SrGdO₄ (space group #8) / r2SCAN / elastic-constant Debye temperature TD: 269.7 K
BaLuTe₂ (space group #166) / PBEsol / elastic-constant Debye temperature TD: 197.9 K
In₂GaAl₃Sb₆ (space group #21) / PET-MAD-S 1.6 (machine-learned potential) / elastic-constant Debye temperature TD: 231.9 K
K₃ScNb₂O₈ (space group #164) / PBEsol / elastic-constant Debye temperature TD: 368.6 K
Na₂CdGeS₄ (space group #121) / r2SCAN / elastic-constant Debye temperature TD: 233.2 K
orthorhombic iron disulfide / PBEsol / elastic-constant Debye temperature TD: 727.9 K; vs lab value: FeS2 (pyrite, Pa-3): Debye temperature 645 K (calorimetric)
Zn₂SiTe₄ (space group #121) / PBEsol / elastic-constant Debye temperature TD: 200.2 K
GaSbO4 (space group C2/m) / PBEsol / elastic-constant Debye temperature TD: 450.7 K
TaV₂Ru (space group #216) / PBEsol / elastic-constant Debye temperature TD: 396.6 K
SrGaSi (space group #47) / HSE06 / elastic-constant Debye temperature TD: 370.8 K
MgIrCu2 (space group P4/mmm) / PBEsol / elastic-constant Debye temperature TD: 346.6 K
BaPdAu₂ (space group #166) / PBEsol / elastic-constant Debye temperature TD: 168.4 K
Cs₂RbKS₂ (space group #115) / PBEsol / elastic-constant Debye temperature TD: 135.3 K
CuGeAsSe (space group #160) / PBEsol / elastic-constant Debye temperature TD: 268.8 K
HfV2C2 (space group Immm) / HSE06 / elastic-constant Debye temperature TD: 627.2 K
TaNb₂Mo₃Al₂ (space group #5) / PBEsol / elastic-constant Debye temperature TD: 431.3 K